| Formula | Case | Functional | Remark | Segregation energy from the same sort of site in bulk CuAl₂ (negative if bound) at the most stable site [eV] |
|---|---|---|---|---|
| Cl substituting for Cu at the Σ5 (310)[001] symmetric tilt grain boundary in θ-CuAl2 | 1.1 solute atoms per nm² | RPBE | not checked against measurements; may include another fault beside the boundary | -0.65 |